Simulation summary

amorphous SiO<sub>2</sub> with 4.1 OH/nm², band of the Si-O stretch of O bonded to Hf and Si (mixed with the bend of OH bonded to Si; motion of the slab's own bonds; the lower in wavenumber of 2 such; 2 modes per cell) at the reacting site after the step O-H* + O-Hf(NEtMe)3* → (O)2Hf(NEtMe)2* + HNEtMe (earlier: Hf(NEtMe)4 binds at O-H and loses NEtMe as HNEtMe), lateral cell size 1.5 nm² by r2SCAN+rVV10 (remark: such values missed their lab check in r2SCAN+rVV10; one small patch, and a learned potential made the glass; the product may have lower forms) → mean harmonic wavenumber weighted by IR intensity 964 cm-1, harmonic frequency with H replaced by D 895 cm-1